DFT (PBEsol) run on RbAg3I6 (#65), at 6 GPa finished: density of states within about 0.2 eV of the Fermi level = 0.495 states/eV per atom
SevenNet-0 (machine-learned potential) run on Pb2CdSnS4 (Pmm2) (remark: without LO-TO splitting) finished: top optical phonon = 240 cm-1
HSEsol run on Sr2GaSiN (P21/m) finished: calculated smallest direct gap = 1.295 eV
DFT (PBEsol) run on Sc8ZrP6 (#148), at 1.5 GPa finished: volume = 19 Å³/atom
r²SCAN+D3(BJ) run on SnI3F (#62), at 4.5 GPa finished: density = 5.767 g/cm³, mean distance to the nearest neighbour = 2.440 Å, mean distance from the Sn site to its first shell of neighbours = 2.117 Å
DFT (r2SCAN) run on stannite Cu2CdSiTe4 (I-42m), -1.5% biaxial strain in the (100) plane finished: energy relative to the unstrained cell = 2.745 meV/atom, mean in-plane stress, positive in tension = -1.025 GPa
DFT (r2SCAN) run on MnN (#139) finished: volume = 9 Å³/atom
DFT (PBEsol) run on CdOsBr6 (#148) finished: density of states within about 0.2 eV of the Fermi level = 0.820 states/eV per atom